r2SCAN predicts that the (010) surface of V2FePt3 in Cmmm (5.7 Å film) (remark: not the ground state) has a magnetic moment of 1.12 μ_B/atom.

PBEsol+DMFT gives Sc2CrPt9 in P4/mmm a largest long-lived d-shell local moment in the paramagnetic state of 3.779 μ_B and a largest unscreened (instantaneous) d-shell local moment of 3.970 μ_B.

r2SCAN predicts that Ni3Cu2Ga in Cmmm, No. 65 has a near-Fermi-level density of states (DOS, window half-width ≈ 0.4 eV) of 0.656 states/eV per atom.

PBEsol predicts that an As-for-Te substitution (next to 1 Cd, 2 Mg and 1 Zn) in ordered Mg0.25Cd0.25Zn0.5Te in Pm, No. 6 (As doping level: 6.25%) (remark: doubtful) has a total spin moment ms of the cell of 0.272 μ_B and a maximum local spin moment of 0.050 μ_B.